DFT results

CoAu2Ag (Pmm2) by PBE => volume 16 A^3/atom
In₂GaP₃ (Cm, no. 8), (001) in-plane biaxial strain of -1.5% by PET-OMAD-S (machine-learned potential) => volume 23 A^3/atom